Computed values

extra oxygen atom in an interstitial position near the boundary between HfO2 (amorphous) and WS2 (monolayer), distance to interface 2 = 3.7 Å, in a-HfO2, CN(Hf) = 2 at q = 0, CN(Hf) = 4 at q = -2 / TASK (remark: one site in one model; one charge is only metastable; includes a wider rearrangement of the stack; its depth differs with its charge; the same calculation in HSE06 missed its lab check) / transition level above valence band of monolayer WS2 (-1/-2): -0.26 eV